Calculated properties

formula & space group & functional & result \\
\hline
SnZnHgCuLi$_{3}$SiS$_{8}$ & P1 & HSE & calculated band gap 2.14 eV \\
indium orthoarsenate (InAsO$_{4}$) & Pbcn & r2SCAN+rVV10 & electron effective mass 0.25 m_e \\
Al$_{2}$BaSb$_{2}$ & P6$_{3}$/mmc & r2SCAN+rVV10 & formation energy -0.57 eV/atom \\
MgIr2Ge & Fm-3m & r²SCAN & mean surface energy of the equilibrium shape 1.16 J/m²; share of the equilibrium shape on its main form of face 100 %; flatness of the equilibrium shape 1; elongation of the equilibrium shape 1; sphericity of the equilibrium shape 0.90; formation energy of a 5 nm particle -0.223 eV per atom \\
Ga$_{2}$InSe$_{3}$ & P$\bar{3}$1m & the study of doping limits (r2SCAN+rVV10, against HSE06's band edges) & n-type doping limit below the conduction-band bottom -0.11 eV \\
VMg$_{3}$S$_{4}$ & R$\bar{3}$m & r2SCAN+rVV10 & bulk modulus 85 GPa \\
AlGe$_{14}$Si & F$\bar{4}$3m & r²SCAN & formation energy 0.03 eV/atom \\
BiLuO$_{4}$ & P2/c & r²SCAN & bulk modulus 147 GPa \\